Computed values

Compound & Theory & Remark & Result \\
\hline
Cu2O, doped with 10^18.5 cm⁻³ Na, grown at 900 °C with anion share 1 & our DFT code (r2SCAN) & - & acceptor level 0.145 eV; log10 of the compensating charge per cm³ 16.23 \\
cubic GaN crystal with 10^15.7 magnesium atoms per cubic centimeter, grown at 800 °C and anion share 1 in a hydrogen ambient of 10^−1 bar and subsequently heat-treated at 800 °C & VASP (PBEsol with hybrid band edges) & hydrogen from H2 or its compound with the anion, whichever gives it the lower chemical potential & acceptor level 0.127 eV \\
ZnO, doped with 10^15.2 cm⁻³ Li, grown at 900 °C with anion share 0.85 and 10^0 bar of hydrogen, annealed at 700 °C & HSE (33% exact exchange) with charged-cell correction & hydrogen from H2 or its compound with the anion, whichever gives it the lower chemical potential & acceptor level 0.499 eV \\
CuGaSe2 doped to 10^20.7 cm⁻³ with zinc and prepared at a growth temperature of 650 °C, a copper share of 1 and an anion share of 1 & VASP (PBEsol) & - & acceptor level 0.0408 eV; supersaturation -0.175 eV \\